Calculated properties

TiSiO₄ in Cmmm
functional: PBE+U
compression modulus: 233 GPa